Computed values

We ran TASK on AuAgRb₂Cs₂P₂ (space group C2) (+3.6% [010]/[100] shear strain) and found that its computed E_gap is 1.84 eV.

We ran PBEsol on Ni₈Pt₂Co (space group C2/m) and found that its formation energy from the elements is -0.03 eV per atom.

When C₂₆H₁₈N₄Ni (space group Cmc2₁) (at 1 GPa) is calculated with revPBE0 (remark: doubtful: the k-mesh, or the interpolation on it, may be too coarse), the computed lowest direct bandgap is 2.700 eV.

When Mg2Cd5STe6 (space group Cm) (+1% uniaxial strain along [010]) is calculated with r2SCAN, the directionally averaged hole effective mass (harmonic mean) is 0.470 mₑ, the energy difference ΔE with respect to the unstrained lattice is 0.369 meV per atom and the σ (uniaxial, tension positive) is 0.397 GPa.

We ran HSE06 on AgPd₂Hg (space group Fm-3m) and found that its formation energy from the elements is -0.30 eV per atom.

We ran PBEsol on AlB2 (space group P6/mmm) (-1% uniaxial strain along [1-100]) and found that its volume is 8.4 Å³ per atom.

When MnCu2SO6 (space group R3) is calculated with AM05 (remark: doubtful), the net spin moment is 0.30 Bohr magnetons per atom.

We ran HSE06 on ScTi2CrO6 (space group R3) (remark: doubtful) and found that its computed E_gap is 1.63 eV.

When TiNbBi (space group P4/nmm) is calculated with HSE06, the volume is 19.4 Å³ per atom.

When C₆H₃Cl₂NO₂ (space group P2₁/m) (at 6 GPa) is calculated with SOGGA, the directionally averaged hole effective mass (harmonic mean) is 3.276 mₑ.

We ran PBEsol on Ga2Al2BAs5 (space group R3m) (-1.2% uniaxial strain along [0001]) and found that its energy difference ΔE with respect to the unstrained lattice is 1.431 meV per atom and its σ (uniaxial, tension positive) is -1.810 GPa.

When CuPt₅P (space group P4/mmm) is calculated with PBEsol, the bulk modulus is 248 GPa.

When SiSn (space group P6₃mc) ((0001) plane strained biaxially by +3%, remaining dimensions unchanged) is calculated with mBJ, the computed lowest direct bandgap is 0.348 eV.

When HgPb2SnS4 (space group C2/m) is calculated with PBEsol, the volume is 23.8 Å³ per atom.

We ran PBEsol on TlBi2 (space group P6/mmm) and found that its volume is 30.6 Å³ per atom.

When Sn₂Mn₃ (space group Pnma) is calculated with r2SCAN, the net spin moment is 2.13 Bohr magnetons per atom.